Calculated properties

DFT (LDA) run on zincblende BN, biaxially strained by +1% in the (111) plane finished: hole mass (harmonic mean over directions) = 0.524 m_e, energy relative to the unstrained cell = 3.348 meV/atom, mean in-plane stress, positive in tension = 10.66 GPa
DFT (PBEsol) run on hexagonal TiB2 finished: electron-phonon coupling constant λ = 0.115, electrons' mean free path at 300 K = 41.09 nm